Within transition-state theory on rev-vdW-DF2//r2SCAN+rVV10 (no better than guessing on published processes), the initial uptake of (cyclopentadienyl)trimethoxohafnium after the inhibitor (dimethylamino)trimethylsilane (100 Pa; a full layer wherever it stays) on bare Cu(111) as against amorphous SiO₂ with 4.1 × 10¹⁴ OH/cm² (precursor gas at 10 Pa) (remark: this method missed its lab check on sticking probabilities; first steps on ideal surfaces, not a film's selectivity; one patch of a glass that a learned potential made; the limits are for a further step that takes 1 s or no time; the slab has a lower form; this approach missed its lab check on selectivity; uptake on SiO2 is rough) is found to have a minimum log10 ratio of the uptake rate on Cu(111) to that on SiO₂ at 150 °C of 14.4, a minimum log10 ratio of the uptake rate on Cu(111) to that on SiO₂ at 250 °C of 10.2, an upper bound of log_10(r_Cu(111)/r_SiO₂), r = uptake rate, at 150 °C of 15.6 and an upper bound of log_10(r_Cu(111)/r_SiO₂), r = uptake rate, at 250 °C of 13.2.